First-principles data

Formula & Symmetry & Case & Functional & Remark & Result \\
\hline
Ge2Si & #119 & antimony-on-germanium substitution (Sb_{Ge}) (next to 4 Ge), substituted fraction x = 1/20 & DFT (LDA) & - & theoretical widest gap near the Fermi level 0.505 eV; theoretical gap between filled and empty levels 0.000 eV \\
thorium rhenium boride (ThReB4) & #65 & - & DFT-r2SCAN & - & lattice constant a 7.480 Å; lattice constant b 9.571 Å; lattice constant c 3.738 Å; density 11.45 g/cm³; mean distance to the nearest neighbour 2.029 Å; mean distance from Re to its 11 nearest neighbours 2.441 Å \\
yttrium scandium indium nitride (Y3Sc2InN6) & #8 & - & PW91 & doubtful: it includes the strain energy of another functional's geometry & energy of mixing from Sc5InN6 and Y5InN6 in the C2/m structure 41.27 meV/atom \\
Sn2Si3C4Ge & #8 & boron-on-carbon substitution (B_{C}) (site 4 of 4), substituted fraction x = 1/12 & DFT-r2SCAN & - & density of states within about 0.4 eV of the Fermi level 0.066 states/eV per atom \\
ZrTiSi4 & Amm2 & neutral Si vacancy (site 4 of 4), 30-atom cell, from the pure elements & revPBE & doubtful: it includes the strain energy of another functional's geometry & formation energy 1.30 eV \\
cobalt nickel silicide (CoNi2Si6) & #71 & (100) slab, 5.7 Å thick film & DFT-PBEsol & - & work function 4.93 eV \\
barium strontium palladium arsenide (BaSrPd4As4) & #12 & neutral arsenic monovacancy (V_{As}) (site 2 of 2), pure-element reservoirs, 30-atom supercell & DFT-r2SCAN & doubtful: it includes the strain energy of another functional's geometry & formation energy 1.44 eV \\
3C-Ag & - & neutral monovacancy (V_{Ag}), 27-atom host supercell & DFT-r2SCAN & doubtful & density of states within about 0.4 eV of the Fermi level 0.320 states/eV per atom \\
CsCl-type AlCo & - & - & AM05 & - & volume 11.2 Å³ per atom \\
wurtzite MgS & P63mc & (10-10) surface, 13.9 Å film & MACE-MPA-0 (machine-learned potential) & - & surface energy 0.54 J/m² \\
Ge4TeS3 & #221 & - & MS2 & doubtful: the cell and its end members may not have kept one structure & energy of mixing from GeS and GeTe in the Fm-3m structure 83.01 meV/atom \\
SnGeO4(100) slab & #119 & 3.9 Å thick film & MACE-MPA-0 (machine-learned potential) & - & surface energy 0.61 J/m² \\
MgSc7 intermetallic & #187 & neutral scandium monovacancy (V_{Sc}) (site 3 of 3), Sc-rich case, periodic cell with 24 atoms & DFT (LDA) & - & formation energy 1.93 eV \\
NbHf5CN5 & #156 & zirconium-on-hafnium substitution (Zr_{Hf}) (site 4 of 5), substituted fraction x = 1/15 & AM05 & - & density of states within about 0.4 eV of the Fermi level 0.299 states/eV per atom \\
Nb3CN2 & #12 & - & DFT-PBEsol & - & formation energy -1.04 eV per atom \\
MoTeSe & #12 & - & DFT (LDA) & - & formation energy -0.43 eV per atom \\